Simulation summary

IrNiPtCu₃ in P3m1 (superlattice, 1/1 stacking) was studied in PBE, where its heat of formation equals 0.01 eV per atom.

Hf₄CN₃ in C2/m was studied in PET-OMAD-S (machine-learned potential), where its heat of formation equals -1.76 eV per atom.